With ωB97M-V//ωB97X-D3(BJ), we obtain for the gas-phase dissociation SnMe3(Me-amd)⁺ → SnMe3 + Me-amd⁺ (rearranged) (Me-amd: N,N'-dimethylacetamidinato) (remark: not checked against measurements) a dissociation energy at 0 K of 4.22 eV.
Calculations on the gas-phase dissociation NtBu⁻ → (CH3)2CN + CH3⁻ (parent molecule: tert-butylnitrene) with ωB97M-V//ωB97X-D3(BJ) (remark: not checked against measurements) yield a dissociation energy at 0 K of 0.98 eV.
Calculations on the gas-phase dissociation AsH2(NMe2)⁺ → AsH(NMe2) + H⁺ with ωB97M-V//ωB97X-D3(BJ) (remark: not checked against measurements) yield a dissociation energy at 0 K of 8.54 eV.
With ωB97M-V//ωB97X-D3(BJ), we obtain for anion dissociation (GaOI⁻ → GaO + I⁻, gas phase) (remark: not checked against measurements) a dissociation energy at 0 K of 1.40 eV.
With ωB97M-V//ωB97X-D3(BJ), we obtain for the gas-phase dissociation TiCp(NH2)3⁻ → Ti(NH2)3 + Cp⁻ (remark: not checked against measurements) a dissociation energy at 0 K of 1.82 eV.
With ωB97M-V//ωB97X-D3(BJ), we obtain for the gas-phase dissociation CF3OCF=CF2⁻ → CF3OCCF2⁻ + F (parent molecule: perfluoro(methyl vinyl ether)) (remark: not checked against measurements) a dissociation energy at 0 K of 2.78 eV.
With ωB97M-V//ωB97X-D3(BJ), we obtain for the gas-phase dissociation SnMeBr⁺ → SnMe + Br⁺ (remark: not checked against measurements) a dissociation energy at 0 K of 6.63 eV.
With ωB97M-V//ωB97X-D3(BJ), we obtain for the gas-phase dissociation CH2=NH⁺ → HCNH + H⁺ (parent molecule: methanimine) (remark: not checked against measurements) a dissociation energy at 0 K of 7.69 eV.